Simulation summary

Al₃NiRu₂U₃ (P-62m, #189) was studied in vdW-DF-cx+SOC, where its magnetization M equals 0.40 μB per atom.
mercury(II) chloride (Pnma, #62) (+1.5% isotropic strain within the (100) plane) was studied in PET-OMat-S+D3(BJ) (machine-learned potential), where its strain energy equals 0.929 meV/atom and its mean in-plane stress (negative in compression) equals 0.321 GPa.
Within PBEsol, Sc4WMn5 (P4/mmm) (spins alternating (110) planes) is found to have a density of 7.067 g/cc and an average nearest-neighbor distance of 2.665 Å.
Within HSE06, Y2TaNbO8 (P2) (on the lattice of In2TaNbO8) is found to have a theoretical direct gap E_g,dir of 5.433 eV and a median photon energy of the optical transitions of 10.25 eV.
Within r2SCAN, InAl2N2As (P3m1) (on the lattice of GaAl2N2As) is found to have an average DOS within approximately ±0.4 eV of the Fermi level of 0.248 states/eV per atom.
Within PBEsol+DMFT, HfNbCrN3 (C2/c) is found to have a max. long-lived d moment (PM state) of 2.585 μ_B and an instantaneous d-shell moment (maximum over sites) of 2.879 μ_B.
Within r2SCAN, β-Nb2C (P-31m) (-3% uniaxial strain along [11-20], other dimensions held) is found to have an average nearest-neighbor distance of 2.151 Å, a minimum distance from Nb to its nearest neighbors of 2.145 Å and a longest Nb bond length in the first coordination shell of 2.195 Å.
Within r2SCAN, Mo₂ZrSe₄Te₂ (Cm, #8) is found to have an average DOS within approximately ±0.2 eV of the Fermi level of 0.470 states/eV per atom.
Within PBEsol, TiMnRu2 (P4/mmm) is found to have an average DOS within approximately ±0.2 eV of the Fermi level of 0.536 states/eV per atom, an average Fermi velocity of 4.322 10⁵ m/s, a spin polarization near the Fermi level of 55.43 %, a maximum atom-resolved spin moment of 2.982 μ_B, a MAE per atom (> 0 for easy axis) of 0.055 meV/atom and a MCA energy density (+ easy axis, − easy plane) of 0.649 MJ/m³.
GaCo₄Pt₄ (I4/mmm, #139) was studied in r2SCAN, where its elastic constant C13 equals 182.1 GPa, its elastic constant C33 equals 260.5 GPa, its elastic constant C44 equals 116.6 GPa, its maximum atom-resolved spin moment equals 2.068 μ_B, its ν (Hill average) equals 0.336 and its aggregate compressional wave velocity V_P equals 4.552 km s⁻¹.
PbCdSn2TeSe3 (C2) was studied in HSE06, where its theoretical E_g equals 0.50 eV.
HgZn₄SeTe₄ (P1, #1) was studied in HSE06, where its longest Te bond length in the first coordination shell equals 2.819 Å.
Au₃Hf₅ (P4/mmm, #123) was studied in BEEF-vdW, where its average DOS within approximately ±0.2 eV of the Fermi level equals 0.688 states/eV per atom.
Within r2SCAN+D3(BJ), CdRbCl₂Br (P4/mmm, #123) (+2% [001] uniaxial strain) is found to have a directional harmonic mean hole mass ⟨1/m_h*⟩⁻¹ of 0.578 m_e, a strain energy of 1.671 meV/atom and a σ (uniaxial, tension positive) of 1.003 GPa.
VRb₂Br₅ (I4mm, #107) ([001] axis strained by -2.4%, remaining dimensions unchanged) was studied in WC, where its spin polarization near the Fermi level equals 100 % and its maximum atom-resolved spin moment equals 1.827 μ_B.
Within SCAN, Lu2Mo2C3 (C2/m) (+0.75% biaxial strain in the (001) plane) is found to have an average DOS within approximately ±0.2 eV of the Fermi level of 0.300 states/eV per atom.
Within HSE06@PBE, NaLiB2C2 (P-6m2) (+2% uniaxial strain along [0001]) is found to have a theoretical direct gap E_g,dir of 1.828 eV.
Within EAM (force field), PtCo₃Fe (P2₁/m, #11) (-1.5% isotropic strain within the (001) plane) is found to have a mean atomic volume of 11.6 Å^3/atom.
Within r2SCAN+D3(BJ), C₁₀H₁₂P₂O₄ (P-1, #2) (under 0.5 GPa pressure) is found to have a mean atomic volume of 10.0 Å^3/atom.
Within PET-OMAD-S+D3(BJ) (machine-learned potential), Bi₄SeSTe₄ (Pm, #6) is found to have a formation energy from the elements of -0.27 eV per atom.
Ni₇Ta (I4/mmm, #139) was studied in EAM (force field), where its G_H equals 88.41 GPa, its Young's modulus E in the Hill approximation equals 230.6 GPa, its elastic constant C11 equals 279.9 GPa, its elastic constant C12 equals 168.3 GPa, its elastic constant C13 equals 154.7 GPa and its elastic constant C33 equals 253.5 GPa.
Within r2SCAN, TlMn3F7 (Imma) is found to have a magnetization M of 0.00 μB per atom.
Rb2KAu3Bi2 (R-3m) (+3% shear strain between [0001] and [11-20]) was studied in r2SCAN, where its directional harmonic mean hole mass ⟨1/m_h*⟩⁻¹ equals 0.378 m_e, its strain energy equals 0.735 meV/atom and its shearing stress equals 0.234 GPa.
Within r2SCAN, Cu2InBS4 (I-4) is found to have an a-axis lattice constant of 5.220 Å, a c of 10.25 Å, a density of 4.529 g/cc and an average nearest-neighbor distance of 2.106 Å.